Computed values

| formula | symmetry | case | functional | remark | result |
|---|---|---|---|---|---|
| InGaZnO4 | P2/m | W on In's site next to interstitial F, with its cations ordered, in its lowest form at each charge | DD-r2SCAN | the supercell may bias an open shell's anisotropy; not checked against measurements | lowest eigenvalue of the elastic dipole tensor in charge state +1, with the Fermi level at the VBM (positive for lattice expansion) 4.2 eV; median eigenvalue of P$_{ij}$ for q = +1 and E$_{F}$ = E$_{v}$ (positive = lattice expansion) 4.5 eV; largest elastic dipole eigenvalue at charge +1, Fermi energy at the valence-band maximum (positive if the lattice expands) 14.2 eV |
| HfO2 | Pca21 | Si on Hf's site next to a vacancy of Hf, in the lowest form on its migration path | r2SCAN | a rival form or path lies close; not checked against measurements | lowest eigenvalue of the elastic dipole tensor in charge state -4, with the Fermi level at the VBM (positive for lattice expansion) 11.6 eV; median eigenvalue of P$_{ij}$ for q = -4 and E$_{F}$ = E$_{v}$ (positive = lattice expansion) 17.1 eV; largest elastic dipole eigenvalue at charge -4, Fermi energy at the valence-band maximum (positive if the lattice expands) 23.4 eV |
| 4H-silicon carbide | P6$_{3}$mc | F$_{\mathrm{i}}$ defect, lowest-energy configuration for each charge state | DD-r2SCAN | not checked against measurements | lowest eigenvalue of the elastic dipole tensor in charge state +1, with the Fermi level at the VBM (positive for lattice expansion) 6.8 eV; median eigenvalue of P$_{ij}$ for q = +1 and E$_{F}$ = E$_{v}$ (positive = lattice expansion) 7.4 eV; largest elastic dipole eigenvalue at charge +1, Fermi energy at the valence-band maximum (positive if the lattice expands) 29.5 eV |
| bixbyite scandium oxide | - | Al$_{\mathrm{Sc}}$ defect, lowest-energy configuration for each charge state | r2SCAN | the supercell may bias an open shell's anisotropy; not checked against measurements | lowest eigenvalue of the elastic dipole tensor in charge state -1, with the Fermi level at the VBM (positive for lattice expansion) -7.8 eV; median eigenvalue of P$_{ij}$ for q = -1 and E$_{F}$ = E$_{v}$ (positive = lattice expansion) -6.1 eV; largest elastic dipole eigenvalue at charge -1, Fermi energy at the valence-band maximum (positive if the lattice expands) -4.9 eV |
| magnesium oxide | - | Na$_{\mathrm{Mg}}$–V$_{\mathrm{O}}$ center, lowest-energy configuration for each charge state | r2SCAN | not checked against measurements | lowest eigenvalue of the elastic dipole tensor in charge state -1, with the Fermi level at the VBM (positive for lattice expansion) 6.1 eV; median eigenvalue of P$_{ij}$ for q = -1 and E$_{F}$ = E$_{v}$ (positive = lattice expansion) 8.5 eV; largest elastic dipole eigenvalue at charge -1, Fermi energy at the valence-band maximum (positive if the lattice expands) 8.5 eV |
| beta-gallium oxide | C2/m | F$_{\mathrm{O}}$–Mg$_{\mathrm{Ga}}$ center, lowest-energy configuration for each charge state | HSEsol | not checked against measurements | lowest principal elastic dipole moment at charge 0 (positive sign: defect expands the lattice) 3.1 eV; second-largest principal component of the elastic dipole tensor for charge state 0 (positive if the defect expands the lattice) 3.8 eV; largest eigenvalue of the defect force-dipole tensor at charge 0 (positive when the defect expands the lattice) 5.4 eV |
| orthorhombic nickel monosilicide | Pnma | He$_{\mathrm{i}}$ defect, in the most stable geometry along its diffusion pathway | PBEsol | not checked against measurements | lowest eigenvalue of the elastic dipole tensor (positive for lattice expansion) 6.4 eV; second-largest principal component of the elastic dipole tensor (positive if the defect expands the lattice) 8.3 eV; largest principal value of the elastic dipole tensor (positive for lattice expansion) 8.3 eV |
| monoclinic HZO | Pc | H$_{\mathrm{i}}$–H$_{\mathrm{i}}$ center, ordered alloy, lowest-energy configuration for each charge state | r2SCAN | not checked against measurements | lowest eigenvalue of the elastic dipole tensor in charge state -2, with the Fermi level at the VBM (positive for lattice expansion) -2.6 eV; median eigenvalue of P$_{ij}$ for q = -2 and E$_{F}$ = E$_{v}$ (positive = lattice expansion) 10.2 eV; largest elastic dipole eigenvalue at charge -2, Fermi energy at the valence-band maximum (positive if the lattice expands) 18.1 eV |
| C54 TiSi2 | Fddd | interstitial B, in the lowest form on its migration path | PBEsol | not checked against measurements | lowest eigenvalue of the elastic dipole tensor (positive for lattice expansion) 0.9 eV; second-largest principal component of the elastic dipole tensor (positive if the defect expands the lattice) 5.9 eV; largest principal value of the elastic dipole tensor (positive for lattice expansion) 6.6 eV |
| zinc oxide | - | Sb$_{\mathrm{Zn}}$ defect, lowest-energy configuration for each charge state | DD-r2SCAN | not checked against measurements | lowest eigenvalue of the elastic dipole tensor in charge state +3, with the Fermi level at the VBM (positive for lattice expansion) 13.3 eV; median eigenvalue of P$_{ij}$ for q = +3 and E$_{F}$ = E$_{v}$ (positive = lattice expansion) 21.5 eV; largest elastic dipole eigenvalue at charge +3, Fermi energy at the valence-band maximum (positive if the lattice expands) 21.5 eV |
| indium phosphide | - | Ge$_{\mathrm{In}}$–V$_{\mathrm{In}}$ center, in the most stable geometry along its diffusion pathway | r2SCAN | this method missed its lab check | lowest eigenvalue of the elastic dipole tensor in charge state -2, with the Fermi level at the VBM (positive for lattice expansion) -14.9 eV; median eigenvalue of P$_{ij}$ for q = -2 and E$_{F}$ = E$_{v}$ (positive = lattice expansion) -14.4 eV; largest elastic dipole eigenvalue at charge -2, Fermi energy at the valence-band maximum (positive if the lattice expands) -12.4 eV |
| silicon | - | N$_{\mathrm{Si}}$–Ni$_{\mathrm{i}}$ center, lowest-energy configuration for each charge state | DD-r2SCAN | - | lowest eigenvalue of the elastic dipole tensor in charge state +1, with the Fermi level at the VBM (positive for lattice expansion) -12.8 eV; median eigenvalue of P$_{ij}$ for q = +1 and E$_{F}$ = E$_{v}$ (positive = lattice expansion) -11.3 eV; largest elastic dipole eigenvalue at charge +1, Fermi energy at the valence-band maximum (positive if the lattice expands) 1.3 eV |
| monoclinic ZrO2 | P21/c | interstitial O, in its lowest form at each charge | r2SCAN | not checked against measurements | lowest eigenvalue of the elastic dipole tensor in charge state -2, with the Fermi level at the VBM (positive for lattice expansion) 0.0 eV; median eigenvalue of P$_{ij}$ for q = -2 and E$_{F}$ = E$_{v}$ (positive = lattice expansion) 0.7 eV; largest elastic dipole eigenvalue at charge -2, Fermi energy at the valence-band maximum (positive if the lattice expands) 11.1 eV |
| cubic calcium fluoride | Fm-3m | H$_{\mathrm{i}}$–H$_{\mathrm{i}}$ center, lowest-energy configuration for each charge state | DD-r2SCAN | not checked against measurements | lowest principal elastic dipole moment at charge 0 (positive sign: defect expands the lattice) 2.2 eV; second-largest principal component of the elastic dipole tensor for charge state 0 (positive if the defect expands the lattice) 3.1 eV; largest eigenvalue of the defect force-dipole tensor at charge 0 (positive when the defect expands the lattice) 3.1 eV |
| aluminum nitride | - | Cl$_{\mathrm{N}}$ defect, lowest-energy configuration for each charge state | HSE06 | not checked against measurements | lowest principal elastic dipole moment at charge 0 (positive sign: defect expands the lattice) 12.0 eV; second-largest principal component of the elastic dipole tensor for charge state 0 (positive if the defect expands the lattice) 12.0 eV; largest eigenvalue of the defect force-dipole tensor at charge 0 (positive when the defect expands the lattice) 24.9 eV |
| α-alumina | R-3c | Ru$_{\mathrm{i}}$ defect, in the most stable geometry along its diffusion pathway | HSE06 | not checked against measurements | lowest eigenvalue of the elastic dipole tensor in charge state +2, with the Fermi level at the VBM (positive for lattice expansion) 16.2 eV; median eigenvalue of P$_{ij}$ for q = +2 and E$_{F}$ = E$_{v}$ (positive = lattice expansion) 16.2 eV; largest elastic dipole eigenvalue at charge +2, Fermi energy at the valence-band maximum (positive if the lattice expands) 40.4 eV |
| argutite (germanium dioxide) | - | Si$_{\mathrm{Ge}}$–V$_{\mathrm{Ge}}$ center, lowest-energy configuration for each charge state | HSE06 | the supercell may bias an open shell's anisotropy; not checked against measurements | lowest eigenvalue of the elastic dipole tensor in charge state -2, with the Fermi level at the VBM (positive for lattice expansion) -7.3 eV; median eigenvalue of P$_{ij}$ for q = -2 and E$_{F}$ = E$_{v}$ (positive = lattice expansion) 4.9 eV; largest elastic dipole eigenvalue at charge -2, Fermi energy at the valence-band maximum (positive if the lattice expands) 8.4 eV |
| wurtzite beryllium oxide | - | F$_{\mathrm{O}}$–H$_{\mathrm{i}}$ center, lowest-energy configuration for each charge state | HSE06 | the pair may not be bound; not checked against measurements | lowest eigenvalue of the elastic dipole tensor in charge state +2, with the Fermi level at the VBM (positive for lattice expansion) 4.8 eV; median eigenvalue of P$_{ij}$ for q = +2 and E$_{F}$ = E$_{v}$ (positive = lattice expansion) 6.8 eV; largest elastic dipole eigenvalue at charge +2, Fermi energy at the valence-band maximum (positive if the lattice expands) 20.7 eV |
| cubic diamond (carbon) | - | N$_{\mathrm{C}}$–N$_{\mathrm{C}}$ center, lowest-energy configuration for each charge state | DD-r2SCAN | - | lowest eigenvalue of the elastic dipole tensor in charge state +1, with the Fermi level at the VBM (positive for lattice expansion) -5.8 eV; median eigenvalue of P$_{ij}$ for q = +1 and E$_{F}$ = E$_{v}$ (positive = lattice expansion) -5.8 eV; largest elastic dipole eigenvalue at charge +1, Fermi energy at the valence-band maximum (positive if the lattice expands) 19.4 eV |
| gallium nitride | - | F$_{\mathrm{i}}$–H$_{\mathrm{i}}$ center, lowest-energy configuration for each charge state | r2SCAN | not checked against measurements | lowest principal elastic dipole moment at charge 0 (positive sign: defect expands the lattice) 11.0 eV; second-largest principal component of the elastic dipole tensor for charge state 0 (positive if the defect expands the lattice) 11.6 eV; largest eigenvalue of the defect force-dipole tensor at charge 0 (positive when the defect expands the lattice) 24.2 eV |
| β-silicon nitride | - | Si$_{\mathrm{N}}$–V$_{\mathrm{N}}$ center, lowest-energy configuration for each charge state | r2SCAN | not checked against measurements | lowest eigenvalue of the elastic dipole tensor in charge state -2, with the Fermi level at the VBM (positive for lattice expansion) -2.0 eV; median eigenvalue of P$_{ij}$ for q = -2 and E$_{F}$ = E$_{v}$ (positive = lattice expansion) 20.0 eV; largest elastic dipole eigenvalue at charge -2, Fermi energy at the valence-band maximum (positive if the lattice expands) 35.3 eV |
| cubic yttrium oxide | - | N$_{\mathrm{O}}$–V$_{\mathrm{O}}$ center, lowest-energy configuration for each charge state | r2SCAN | not checked against measurements | lowest eigenvalue of the elastic dipole tensor in charge state +1, with the Fermi level at the VBM (positive for lattice expansion) -0.6 eV; median eigenvalue of P$_{ij}$ for q = +1 and E$_{F}$ = E$_{v}$ (positive = lattice expansion) 5.6 eV; largest elastic dipole eigenvalue at charge +1, Fermi energy at the valence-band maximum (positive if the lattice expands) 6.8 eV |
| cubic indium oxide | - | Ga$_{\mathrm{In}}$–V$_{\mathrm{In}}$ center, in the most stable geometry along its diffusion pathway | HSE06 | a rival form or path lies close; not checked against measurements | lowest eigenvalue of the elastic dipole tensor in charge state -3, with the Fermi level at the VBM (positive for lattice expansion) -3.9 eV; median eigenvalue of P$_{ij}$ for q = -3 and E$_{F}$ = E$_{v}$ (positive = lattice expansion) 0.6 eV; largest elastic dipole eigenvalue at charge -3, Fermi energy at the valence-band maximum (positive if the lattice expands) 1.1 eV |
| rhombohedral LaAlO3 | R-3c | vacancy of O next to a vacancy of O, in its lowest form at each charge | r2SCAN | rough, as the host's stress is far from linear; not checked against measurements | lowest principal elastic dipole moment at charge 0 (positive sign: defect expands the lattice) -4.6 eV; second-largest principal component of the elastic dipole tensor for charge state 0 (positive if the defect expands the lattice) -4.0 eV; largest eigenvalue of the defect force-dipole tensor at charge 0 (positive when the defect expands the lattice) 0.7 eV |
| α-quartz silica | P3$_{2}$21 | Au$_{\mathrm{i}}$ defect, in the most stable geometry along its diffusion pathway | PBEsol | a rival form or path lies close; not checked against measurements | lowest eigenvalue of the elastic dipole tensor in charge state +1, with the Fermi level at the VBM (positive for lattice expansion) 2.1 eV; median eigenvalue of P$_{ij}$ for q = +1 and E$_{F}$ = E$_{v}$ (positive = lattice expansion) 2.8 eV; largest elastic dipole eigenvalue at charge +1, Fermi energy at the valence-band maximum (positive if the lattice expands) 5.4 eV |
| ruthenium | - | Re$_{\mathrm{Ru}}$ defect | r2SCAN | the same calculation in PBEsol missed its lab check | lowest eigenvalue of the elastic dipole tensor (positive for lattice expansion) 2.2 eV; second-largest principal component of the elastic dipole tensor (positive if the defect expands the lattice) 2.2 eV; largest principal value of the elastic dipole tensor (positive for lattice expansion) 2.7 eV |
| zinc-blende SiGe | F-43m | Mn on Si's site, an ordered alloy, in its lowest form at each charge | DD-r2SCAN | not checked against measurements | lowest principal elastic dipole moment at charge 0 (positive sign: defect expands the lattice) 0.5 eV; second-largest principal component of the elastic dipole tensor for charge state 0 (positive if the defect expands the lattice) 0.5 eV; largest eigenvalue of the defect force-dipole tensor at charge 0 (positive when the defect expands the lattice) 7.5 eV |
| BN | F-43m | C on N's site next to interstitial H, in its lowest form at each charge | HSE06 | not checked against measurements | lowest principal elastic dipole moment at charge 0 (positive sign: defect expands the lattice) 7.4 eV; second-largest principal component of the elastic dipole tensor for charge state 0 (positive if the defect expands the lattice) 8.6 eV; largest eigenvalue of the defect force-dipole tensor at charge 0 (positive when the defect expands the lattice) 12.8 eV |
| cubic BAs | F-43m | interstitial N, in the lowest form on its migration path | r2SCAN | a rival form or path lies close; not checked against measurements | lowest eigenvalue of the elastic dipole tensor in charge state -1, with the Fermi level at the VBM (positive for lattice expansion) 0.5 eV; median eigenvalue of P$_{ij}$ for q = -1 and E$_{F}$ = E$_{v}$ (positive = lattice expansion) 3.2 eV; largest elastic dipole eigenvalue at charge -1, Fermi energy at the valence-band maximum (positive if the lattice expands) 28.1 eV |
| rock-salt zirconium nitride | - | P$_{\mathrm{N}}$–V$_{\mathrm{N}}$ center, in the most stable geometry along its diffusion pathway | r2SCAN | not checked against measurements | lowest eigenvalue of the elastic dipole tensor (positive for lattice expansion) 17.4 eV; second-largest principal component of the elastic dipole tensor (positive if the defect expands the lattice) 21.1 eV; largest principal value of the elastic dipole tensor (positive for lattice expansion) 21.1 eV |